DFT results

| Formula | Symmetry | Case | Functional | Remark | Result |
|---|---|---|---|---|---|
| BaSr2In3 | P4/mmm | - | r²SCAN | - | formation energy per atom -0.53 eV/atom |
| La6NiSn2(111) slab | Fm-3m | 11.7 Å thin film | SG4 | - | workfunction 2.67 eV |
| PtNiSb4 | P2/m | (110) surface, 12.6 Å film | HSE | doubtful: it includes the strain energy of another functional's geometry | specific surface energy 0.65 J/m² |
| Zr3C | - | (11-20) surface slab, thickness t ≈ 8 Å | vdW-DF3-opt2 | - | near-Fermi-level density of states (DOS, window half-width ≈ 0.2 eV) 1.034 states/eV per atom |
| NbSnS2Se2 | P-3m1 | S(Se)⁰, 24-atom simulation cell, with respect to the elemental phases | rVV10 | - | energy of formation -0.48 eV |
| Ca2Zn2Bi3 | P-1 | - | r²SCAN | - | a 4.611 Å; unit-cell parameter b 8.776 Å; lattice parameter c 10.43 Å |
| Y3Pt2Si3(110) slab | Cmcm | 7.8 Å thin film | MACE-MPA-0 (machine-learned potential) | - | specific surface energy 1.57 J/m² |
| La5AgSn2 | I4/mmm | neutral La-on-Ag antisite, 32-atom cell, from the pure elements | HSE | doubtful: it includes the strain energy of another functional's geometry | energy of formation -0.51 eV |